DFT results

stannite Cu2CdGeSe4 (I-42m), Cd on Cu's site, in the growth that favours it most; r²SCAN with HSE06 band edges (remark: further charges may be stable); formation energy with Fermi level at valence band top (charge +1): -0.11 eV; formation energy with Fermi level at valence band top (charge 0): 0.73 eV
monoclinic Ga2S3 (Cc), Ga on S's site, site 4a at 0.2 0.09 0.63; r²SCAN with HSE06 band edges (remark: further charges may be stable); emission width at 300 K (hole capture at charge 0): 0.40 eV
AlN (P4$_{2}$/mnm), substitutional P impurity at the N site (P$_{N}$); HSE06 (remark: further charges may be stable); transition level above valence band (+4/+3): 0.31 eV; transition level below conduction band (+4/+3): 4.90 eV; transition level above valence band (+3/+2): 0.32 eV; transition level below conduction band (+3/+2): 4.89 eV; transition level above valence band (+2/+1): 0.58 eV; transition level below conduction band (+2/+1): 4.63 eV
alpha-quartz SiO$_{2}$, substitutional Hf impurity at the Si site complexed with a substitutional F impurity at the O site (Hf$_{Si}$–F$_{O}$); HSE06; binding energy (positive if they attract) (Fermi level at the valence band's top): 0.95 eV; binding energy (positive if they attract) (Fermi level at mid-gap): 0.95 eV; binding energy (positive if they attract) (Fermi level at the conduction band's bottom): 0.96 eV